We ran HSE06 on the C_B–C_B center in c-boron nitride (charge -1, spin 1/2, about C1 symmetry, nucleus: B with 4 N at 1.47 to 1.58 Å, 2.86 Å from the atom with the most spin) (remark: this charge is never the stable one; in a test radical the isotropic part was over 25% off the all-electron value) and found that its boron-11 hyperfine tensor eigenvalue closest to zero is -5.80 MHz, its intermediate-magnitude principal value of the ¹¹B hyperfine tensor is -9.30 MHz, its largest-magnitude principal value of the ¹¹B hyperfine tensor is -11.7 MHz and its core-polarization correction to the ¹¹B Fermi-contact hyperfine coupling is 0.17 MHz.